Calculated properties

LDA (VWN) run on Pb3 Se2 Sn1 Te2 [I4/mmm, tetragonal] (remark: doubtful: it includes the strain energy of another functional's geometry) finished: mixing enthalpy with respect to P4/mmm Pb₂SeTe and P4/mmm Sn₂SeTe = -2.926 meV atom⁻¹
SevenNet-l3i5 (machine-learned potential) run on Sn3PbSe2Te2 [I4/mmm] (remark: doubtful: the cell and its end members may not have kept one structure) finished: mixing enthalpy with respect to P4/mmm Pb₂SeTe and P4/mmm Sn₂SeTe = -2.301 meV atom⁻¹